Computed values

Crystal & Symmetry & Theory & Result \\
\hline
tetragonal HfTiNi4Al2 & P4/mmm & r²SCAN & number of 5d electrons per hafnium atom in filled states 3.3; barycentre of the filled part of the Hf 5d band referenced to the Fermi energy -3.20 eV; number of 3d electrons per titanium atom in filled states 2.9; barycentre of the filled part of the Ti 3d band referenced to the Fermi energy -2.49 eV; number of 3d electrons per nickel atom in filled states 8.9; barycentre of the filled part of the Ni 3d band referenced to the Fermi energy -2.35 eV \\
cubic Tl2ReBr6 & Fm-3m & r2SCAN+rVV10 & number of 6s electrons per thallium atom in filled states 2.0; thallium 6s band centre (filled states only, valence band top at zero) -4.05 eV; number of 6p electrons per thallium atom in filled states 0.8; number of 5d electrons per rhenium atom in filled states 5.2; rhenium 5d band centre (filled states only, valence band top at zero) -2.86 eV; number of 4p electrons per bromine atom in filled states 5.3 \\
orthorhombic GdRu2Al10 & Cmcm & r²SCAN & number of 5d electrons per gadolinium atom in filled states 2.4; barycentre of the filled part of the Gd 5d band referenced to the Fermi energy -2.59 eV; number of 4f electrons per gadolinium atom in filled states 7.0; barycentre of the filled part of the Gd 4f band referenced to the Fermi energy -5.25 eV; number of 4d electrons per ruthenium atom in filled states 7.7; barycentre of the filled part of the Ru 4d band referenced to the Fermi energy -2.71 eV \\
Bi2O(SeO4)2 & P-1 & r²SCAN & number of 6s electrons per bismuth atom in filled states 1.8; bismuth 6s band centre (filled states only, valence band top at zero) -7.65 eV; number of 6p electrons per bismuth atom in filled states 1.2; bismuth 6p band centre (filled states only, valence band top at zero) -3.57 eV; number of 4p electrons per selenium atom in filled states 1.4; selenium 4p band centre (filled states only, valence band top at zero) -5.55 eV \\
trigonal Ta3Fe8Ga & P3m1 & r²SCAN & number of 5d electrons per tantalum atom in filled states 4.1; barycentre of the filled part of the Ta 5d band referenced to the Fermi energy -2.75 eV; number of 3d electrons per iron atom in filled states 6.8; barycentre of the filled part of the Fe 3d band referenced to the Fermi energy -2.63 eV; number of 4s electrons per gallium atom in filled states 1.2; barycentre of the filled part of the Ga 4s band referenced to the Fermi energy -7.40 eV \\
tetragonal SrMoNiP2 & I-4m2 & r²SCAN & number of 4d electrons per molybdenum atom in filled states 5.6; barycentre of the filled part of the Mo 4d band referenced to the Fermi energy -2.84 eV; number of 3d electrons per nickel atom in filled states 8.9; barycentre of the filled part of the Ni 3d band referenced to the Fermi energy -2.19 eV; number of 3p electrons per phosphorus atom in filled states 3.9; barycentre of the filled part of the P 3p band referenced to the Fermi energy -4.10 eV \\
monoclinic K2AlP2S7 & C2/m & r2SCAN+rVV10 & number of 3p electrons per potassium atom in filled states 6.0; potassium 3p band centre (filled states only, valence band top at zero) -13.02 eV; number of 3p electrons per aluminum atom in filled states 1.7; number of 3p electrons per phosphorus atom in filled states 2.9; number of 3p electrons per sulfur atom in filled states 4.7; sulfur 3p band centre (filled states only, valence band top at zero) -2.45 eV \\
tetragonal PdPt7Bi2P2 & I4/mmm & r²SCAN & number of 6p electrons per bismuth atom in filled states 3.0; barycentre of the filled part of the Bi 6p band referenced to the Fermi energy -3.52 eV; number of 3p electrons per phosphorus atom in filled states 3.4; barycentre of the filled part of the P 3p band referenced to the Fermi energy -5.25 eV \\